Computed values

- gas-phase CClBrI fragmenting into CBrI and atomic chlorine: r2SCAN-D4//ωB97X-D3(BJ) (remark: not checked against measurements) 0 K bond dissociation energy 3.16 eV
- the gas-phase dissociation InH2(NHtBu) → InH2 + NHtBu: CCSD(T)//ωB97X-D3(BJ) (remark: not checked against measurements) 0 K bond dissociation energy 3.12 eV
- gas-phase CHFClBr fragmenting into CHFCl and atomic bromine: PBE0-D3(BJ)//ωB97X-D3(BJ) (remark: not checked against measurements) 0 K bond dissociation energy 2.68 eV
- the gas-phase dissociation NbCl5(CO) → NbCl5 + CO: PBE0-D3(BJ)//ωB97X-D3(BJ) (remark: not checked against measurements) 0 K bond dissociation energy 0.38 eV
- the gas-phase dissociation GeMeEt → GeEt + CH3: r2SCAN-D4//ωB97X-D3(BJ) (remark: not checked against measurements) 0 K bond dissociation energy 2.53 eV
- gas-phase dissociation IrCp(PH3) → IrCp + PH3: PBE0-D3(BJ)//ωB97X-D3(BJ) (remark: not checked against measurements) 0 K bond dissociation energy 2.46 eV
- gas-phase HfI<sub>4</sub> fragmenting into HfI<sub>3</sub> and atomic iodine: PBE0-D3(BJ)//ωB97X-D3(BJ) (remark: not checked against measurements) 0 K bond dissociation energy 3.73 eV
- the gas-phase dissociation BMe2(iPr) → BMe2 + iPr: B2GP-PLYP-D3(BJ)//ωB97X-D3(BJ) (remark: not checked against measurements) 0 K bond dissociation energy 3.99 eV